{"formula": "CuAg3Nb4O12", "sg": "#1", "xc": "PBEsol+U", "remark": "doubtful: it includes the strain energy of another functional's geometry", "ΔH_mix relative to CuNbO3 (P21/c) and AgNbO3 (P21/c) [meV per atom]": 10.62}